CaInGaTe₄ (I4̄)
functional: PBEsol
lowest optical phonon at the zone centre (negative if imaginary): 51.92 cm⁻¹